Simulation summary

At the ωB97M-V//ωB97X-D3(BJ) level, gaseous GaF3(py) (name: trifluoro(pyridine)gallium) shows a C 2p share of the extra electron's orbital in the relaxed anion of 74 %, a N 2p share of the extra electron's orbital in the relaxed anion of 23 % and a root-mean-square radius of the extra electron's orbital in the relaxed anion of 2.0 Å. At the ωB97M-V//ωB97X-D3(BJ) level, gaseous Ph (name: phenyl radical) shows a C 2p share of the extra electron's orbital in the relaxed anion of 76 %, a C 2s share of the extra electron's orbital in the relaxed anion of 18 % and a root-mean-square radius of the extra electron's orbital in the relaxed anion of 1.5 Å. According to ωB97M-V//ωB97X-D3(BJ), gaseous Cu(hfac) (name: (hexafluoroacetylacetonato)copper) has a C 2p share of the extra electron's orbital in the relaxed anion of 59 %, a O 2p share of the extra electron's orbital in the relaxed anion of 30 %, a F 2p share of the extra electron's orbital in the relaxed anion of 4 %, a share of the extra electron's orbital in the relaxed anion that lies outside the free atoms' occupied shells of 4 % and a root-mean-square radius of the extra electron's orbital in the relaxed anion of 2.0 Å. According to ωB97M-V//ωB97X-D3(BJ), gaseous Co(SiH3)(CO)4 (name: tetracarbonyl(silyl)cobalt) has a C 2p share of the extra electron's orbital in the relaxed anion of 32 %, a Co 3d share of the extra electron's orbital in the relaxed anion of 23 %, a O 2p share of the extra electron's orbital in the relaxed anion of 18 %, a Si 3p share of the extra electron's orbital in the relaxed anion of 10 %, a C 2s share of the extra electron's orbital in the relaxed anion of 8 % and a share of the extra electron's orbital in the relaxed anion that lies outside the free atoms' occupied shells of 4 %. According to ωB97M-V//ωB97X-D3(BJ), gaseous Al(acac) (name: (acetylacetonato)aluminium) has a C 2p share of the extra electron's orbital in the relaxed anion of 64 %, a O 2p share of the extra electron's orbital in the relaxed anion of 22 %, a H 1s share of the extra electron's orbital in the relaxed anion of 9 %, a share of the extra electron's orbital in the relaxed anion that lies outside the free atoms' occupied shells of 5 % and a root-mean-square radius of the extra electron's orbital in the relaxed anion of 2.0 Å. According to ωB97M-V//ωB97X-D3(BJ), gaseous SnMe3(CH2Ph) (name: (benzyl)trimethyltin) (remark: the ion is at best metastable) has a C 2p share of the extra electron's orbital in the relaxed anion of 37 %, a Sn 5p share of the extra electron's orbital in the relaxed anion of 30 %, a Sn 5s share of the extra electron's orbital in the relaxed anion of 15 %, a C 2s share of the extra electron's orbital in the relaxed anion of 7 %, a share of the extra electron's orbital in the relaxed anion that lies outside the free atoms' occupied shells of 7 % and a root-mean-square radius of the extra electron's orbital in the relaxed anion of 2.9 Å. According to ωB97M-V//ωB97X-D3(BJ), gaseous CH3CHF (name: 1-fluoroethyl radical) has a C 2p share of the extra electron's orbital in the relaxed anion of 67 %, a C 2s share of the extra electron's orbital in the relaxed anion of 13 %, a H 1s share of the extra electron's orbital in the relaxed anion of 8 %, a F 2p share of the extra electron's orbital in the relaxed anion of 8 %, a share of the extra electron's orbital in the relaxed anion that lies outside the free atoms' occupied shells of 5 % and a root-mean-square radius of the extra electron's orbital in the relaxed anion of 1.5 Å. At the ωB97M-V//ωB97X-D3(BJ) level, gaseous C7F8 (name: octafluorotoluene) shows a C 2p share of the extra electron's orbital in the relaxed anion of 70 %, a F 2p share of the extra electron's orbital in the relaxed anion of 13 %, a C 2s share of the extra electron's orbital in the relaxed anion of 9 %, a share of the extra electron's orbital in the relaxed anion that lies outside the free atoms' occupied shells of 7 % and a root-mean-square radius of the extra electron's orbital in the relaxed anion of 2.1 Å.